Computed values

When the Sc(NH3)Br3(101) surface in P-1 (top layer H, then H and Br) is calculated with r2SCAN+rVV10, the tensile surface stress averaged over directions is 0.0 N/m.
We ran r2SCAN+rVV10 on AlS (aluminium monosulfide) in R-3m and found that its calculated least direct gap is 2.78 eV.
We ran DFT-r2SCAN on a tungsten–lanthanum defect pair (W_Hf–La_Zr) in ordered Hf0.5Zr0.5O2 in Pc (modeled as an ordered alloy) (remark: some electrons of La_Zr–W_Hf(-4) may be the host's own) and found that its transition level above valence band (-3/-4) is 4.34 eV.
We ran DFT-HSE06 on a strontium–nitrogen defect pair (Sr_La–N_O) in rhombohedral lanthanum aluminium oxide in R-3c and found that its net spin moment (charge +3) is 1 μB, its net spin moment (charge +2) is 0 μB, its net spin moment (charge -1) is 1 μB and its net spin moment (charge -2) is 0 μB.
When a hydrogen interstitial defect (H_i) in BaAs2O6 in C2/c is calculated with DD-RSH-CAM, the transition level above valence band (+1/-1) is 5.08 eV and the transition level below conduction band (+1/-1) is 2.08 eV.
We ran r2SCAN+rVV10 on the Rb2HgSnTe4(100) surface in I-42m (top layer 2 Te, then Rb2HgSn, from the bulk band edges) and found that its electron affinity is 4.6 eV.
When interstitial ruthenium (Ru_i) diffusion in bixbyite diindium trioxide (4+ charge state, unpaired electrons: 2) is calculated with DFT-r2SCAN (remark: The lowest form's or the saddle's largest moves, in the smaller cell and then in HSE06, add up to over 0.8 Å, so HSE06's value is less sure), the migration barrier (in all three dimensions) is 1.75 eV.
We ran DFT-r2SCAN on Sc5S7 in C2/m and found that its energy of formation is -2.2 eV/atom.
We ran r2SCAN+U on galaxite (manganese(II) aluminate) and found that its nearest neighbours (Al–O) is 1.93 Å and its nearest neighbours (Mn–O) is 2.01 Å.
We ran r2SCAN+rVV10 with HSE06 band edges on a bromine dopant on a selenium site (Br_Se) in K3NbSe4 in Pnma (crystallographic site 8d, x/a = 0.17, y/b = 0.57, z/c = 0.95) (remark: further charges may be stable) and found that its unpaired electrons (charge +1) is 0.00 and its unpaired electrons (charge 0) is 1.
When the La21Mn8C12Bi7(111) surface in Fm-3m (top layer La, then Mn) is calculated with DFT-r2SCAN, the work function is 2.8 eV.
When a nitrogen dopant on a sulfur site (N_S) in GeAsS in Pnna (in the growth environment that most promotes this defect) is calculated with r2SCAN+rVV10 with HSE06 band edges, the formation energy with Fermi level in mid gap is 2.57 eV.